First-principles data

InGaAlAs₃ (space group Pmm2), uniaxial strain ε = +1.5% along [001]
functional: PBE0
calculated smallest valence-to-conduction band gap at the same k-point: 1.932 eV

BaV2O5 (space group C2)
functional: r2SCAN
net spin moment: 0.00 μ_B/atom

mercury titanate (HgTiO₃) (space group R3̄c)
functional: AM05
electron effective mass: 0.42 m₀

ordered Sn₀.₂Si₀.₃Ge₀.₅ (space group I4̄m2), +1.2% (001) biaxial strain
functional: PBEsol
volume: 24.2 A^3/atom

Pb₄S₂SeTe (space group Pm)
functional: LDA
remark: doubtful
electron effective mass: 1.03 m₀

BaSnO₂S (space group P4/mmm), pressurized to 2.5 GPa
functional: PET-MAD-S 1.6 (machine-learned potential)
volume: 17.4 A^3/atom

MoVS4 (space group P-6m2), on the lattice of MoVSe4
functional: rev-vdW-DF2
calculated bandgap: 0.00 eV

kochkarite (PbBi4Te7) (space group P-3m1), +2.4% uniaxial strain along [11-20]
functional: GFN1-xTB (tight binding)
strain energy Es: 1.809 meV/atom
σ_uniaxial (tensile > 0): 0.820 GPa

WTiO₄ (space group Cmmm), uniaxial strain ε = +2% along [010]
functional: PBE
distance from O to its farthest first-shell neighbor: 2.068 Å
average lateral strain: -0.325 %

Fe₃Co₂Pt (space group P4/mmm)
functional: PBEsol
average DOS within approximately ±0.2 eV of the Fermi level: 0.689 states/eV per atom
spin polarisation near the Fermi level: -53.85 %
maximum local spin moment: 2.802 Bohr magnetons

YGaAl₆N₈ (space group Pm)
functional: PBEsol
volume: 11.4 A^3/atom

Pb₃ZrSn₂O₉ (space group Cm)
functional: PBEsol
d_avg (Sn site to first-shell neighbours): 2.061 Å